First-principles data

Ba2LaTaO6 [R-3], +2.4% uniaxial strain along [1-100] by DFT (PBEsol) (remark: doubtful: the cells may differ in a second way, such as a distortion that only some of them made, so their differences needn't come from the stated change) → lowest zone-center optical phonon frequency (negative if imaginary) 76.04 cm-1
Cd3Be3Se4Te2 [P3m1] by r2SCANh → theoretical Eg^dir 1.361 eV
C15 NbCr2 [Fd-3m], +1.5% biaxial strain in the (001) plane, other dimensions held by DFT (PBEsol) (remark: without LO-TO splitting) → highest phonon wavenumber at q = 0 (without LO–TO splitting) 393 cm-1
Zr2CuAs4 [P-4m2] by OFR2 → electronic density of states near the Fermi level (within about 0.2 eV) 0.232 states/eV per atom
GeSiO4 [Cmmm], -1% biaxial strain in the (001) plane by r2SCAN meta-GGA → energy relative to the unstrained structure 3.002 meV atom⁻¹, ⟨σ∥⟩ (tension positive) -5.149 GPa
InGa3P2Bi2 [Amm2] by GAM → formation energy from the elements 0.03 eV per atom
TaV2N3 [P63mc] by HSE06 hybrid DFT (remark: doubtful: it includes the strain energy of another functional's geometry) → formation energy from the elements -0.82 eV per atom
K2NaZnF6 [Fm-3m] by WC → formation energy from the elements -2.38 eV per atom
BeZn4S5 [I-4m2], +1.2% biaxial strain in the (001) plane by HISS → theoretical Eg^dir 4.303 eV, energy relative to the unstrained structure 1.829 meV atom⁻¹, ⟨σ∥⟩ (tension positive) 1.309 GPa
KRb2Cu3AsP [R3m] by HISS → average volume per atom 26.5 Å3/atom
Mg2Sc2MoWO8 [C2/m] by DFT (PBEsol) (remark: not the ground state) → average volume per atom 11.4 Å3/atom
Ba2SrRuO6 [R-3] by DFT (PBEsol) (remark: not the ground state; without LO-TO splitting) → highest phonon wavenumber at q = 0 (without LO–TO splitting) 728 cm-1